{"compound": "MgCdZn3Te5", "space_group": "R3m", "system": "(11-20) surface, 8.8 Å film", "method": "GGA-PBEsol", "electron affinity [eV]": 3.53}
{"compound": "WSSe", "space_group": "Pmma", "system": "atomically thin sheet, 1 layer", "method": "HSE06+D3(BJ)", "electron affinity [eV]": 3.62}